First-principles data

When W3Cr2MoN6 (#146) is calculated with DFT (PBEsol), the energy of formation is -0.51 eV per atom.
We ran DFT-LDA on Pd2SeTe (#187) (remark: doubtful: it includes the strain energy of another functional's geometry) and found that its energy of formation is -0.29 eV per atom.
When CsAlO2 (#227) is calculated with DFT-LDA, the energy of formation is -2.83 eV per atom.
Experimentally, Cs2O (R-3m) has a formation enthalpy of -82.7 kcal/mol (298 K). We ran DFT (PBEsol) on anti-CdCl2-type Cs2O and found that its energy of formation is -1.09 eV per atom.
We ran DFT (PBE) on In6AlGaTe7S (Cm) and found that its energy of formation is -0.32 eV per atom.
We ran PBE+D3(BJ) on a sheet of SnSSe (#12) (1-layer-thick film) and found that its energy of formation is -0.38 eV per atom.
We ran DFT (PBE) on In4AlAs5 (Cm) and found that its energy of formation is -0.29 eV per atom.
When SnPb3O4 (#107) is calculated with SevenNet-0 (machine-learned potential) (remark: doubtful: it includes the strain energy of another functional's geometry), the energy of formation is -1.21 eV per atom.